Calculated properties

atomic S on the Si/Ti-terminated C54-TiSi2(131) surface, axes a < b < c, 1.4 S atoms/nm², most stable site | rev-vdW-DF2 | frozen-host frequency of the lowest-lying of the three vibrational modes of the sulfur atom: 176 cm^-1 | second lowest of the three S normal-mode frequencies in a rigid host: 196 cm^-1 | S vibrational frequency (highest of three modes, frozen lattice): 342 cm^-1